amorphous InGaZnO4, O atom (bonded to 1 Ga and 3 Zn; 3.43 Å from the defect) at an O vacancy (charge +2; the missing O was bonded to 1 Ga and 2 Zn; nearest metals Zn at 2.2 Å, Ga at 2.5 Å, Zn at 2.8 Å, Ga at 3.1 Å and Ga at 3.5 Å) | DFT (r2SCAN) (remark: such values missed their lab check; a learned potential made the glass) | quadrupole coupling C_Q of ¹⁷O: -2.27 MHz | field-gradient asymmetry η: 0.69